Computed values

compound & space group & functional & mass density [g cm⁻³] & ΔE vs. competing phases [meV per atom] & atomisation energy per atom [eV atom⁻¹] & Fermi-level density of states [per eV per atom] \\
\hline
ordered Hf$_{0.5}$Zr$_{4.5}$In & Pmmm & r2SCAN & 7.50 & 53 & 5.35 & 1.12 \\
CsHgTl & Pnma & r2SCAN & 7.78 & 30 & 1.28 & 0.20 \\